Computed values

r²SCAN+U+rVV10 run on Mo2 Ni1 O7 (#7) finished: calculated direct gap E_g^dir = 2.23 eV
HSE run on O4 Pb2 Tc1 (#135) finished: calculated direct gap E_g^dir = 2.08 eV
HSE06+D3 run on Cl6 Pt1 W1 (#12) finished: calculated direct gap E_g^dir = 1.38 eV, theoretical density = 5.16 g/cm3
r²SCAN+U run on Au2 Mo1 O6 Ru1 (#11) finished: calculated direct gap E_g^dir = 0.72 eV
r²SCAN run on La3 Mo1 O6 (#11) finished: calculated direct gap E_g^dir = 1.34 eV
r²SCAN run on Sr3Y2Sb4 (I-4) finished: calculated direct gap E_g^dir = 0.40 eV
HSE run on Mg3Be4P4S (R-3m) finished: calculated direct gap E_g^dir = 3.12 eV
HSE run on Mg1 O3 Te1 (#61) finished: calculated direct gap E_g^dir = 5.00 eV